Crystal, System, Functional, Remark, Quadrupole interaction constant eQV_zz/h for zirconium-91 [MHz]
baddeleyite (zirconia), "complex of interstitial H and N substituting for O, charge +1, spin 1/2, on the O site with 3 Zr at a mean 2.09 Å, about C1 symmetry, nucleus: Zr with 6 O at 2.10 to 2.22 Å, 1 N at 2.22 Å and 1 H at 2.38 Å, 2.22 Å from the atom with the most spin", PBEsol on HSE06 geometries, "this charge is never the stable one; the sign means little, as η is near 1", 14.5